First-principles data

crystal; symmetry; case; method; remark; bulk modulus [GPa]; experiment
TaCoNiAl; F-43m; -; PET-OMat-S (machine-learned potential); -; 196; -
RaMgSbH; P3m1; fixed RaMgAsH cell; r²SCAN; -; 60; -
Fe₆MnGe; P4/mmm; -; PET-OMat-S (machine-learned potential); -; 168; -
Hg₂InGa₄; C2/m; -; PET-MAD-S 1.6 (machine-learned potential); -; 47; -
ReNi₄; I4/m; -; SevenNet-0 (machine-learned potential); -; 246; -
Hf₃Si₄C₇; R3m; -; SevenNet-0 (machine-learned potential); -; 192; -
C₄₂F₂₈; P-1; -; SevenNet-0+D3(BJ) (machine-learned potential); doubtful: it relaxed to a cell whose proportions differ from the given one's by over 8%; 9; -
Rb2PdH6; Fm-3m; -; LDA; -; 19; -
CuMoO₄; C2/c; -; PET-OMat-S (machine-learned potential); -; 67; CuMoO4 (α, P-1): bulk modulus = 62 GPa (powder, third-order Birch-Murnaghan fit, B0' = 5.1, high-pressure XRD)
BAl2N2As; P3m1; -; PBEsol; -; 168; -
Sc₃AuGa₃Ge₂; P-62m; -; HSE06; -; 93; -
Sc₃Pt₄Zn₂; C2/m; -; PET-OMat-S (machine-learned potential); -; 114; -
VFePdNi; P2/m; -; SevenNet-0 (machine-learned potential); -; 176; -
Ta₂O₅; C2/m; -; rVV10; -; 201; -
Co₂FeNi₃; P4/mmm; -; PBEsol; -; 227; -
LaLuPBi; R3m; -; MACE-MPA-0 (machine-learned potential); -; 67; -